Simulation summary

Compound	Space group	Case	Theory	Remark	Result
ThSe2Cl2	C2/m	sheet, 2 layers	HSE12	-	CBM effective mass 1.33 mₑ
CuUCsS3	Cmcm, orthorhombic	arsenic dopant on a sulfur site (6-fold site), 1 in 18	SOGGA	-	ΔE_sub 1.72 eV
Co2RhSc3Ge3	Amm2, orthorhombic	-	HSE	doubtful: it includes the strain energy of another functional's geometry	E_form -0.76 eV atom⁻¹
Ca2CrTaO6	C2/m	neutral Cr-on-Ca antisite, 40-atom cell, from the pure elements	GGA-PBEsol	not the ground state	formation energy 5.12 eV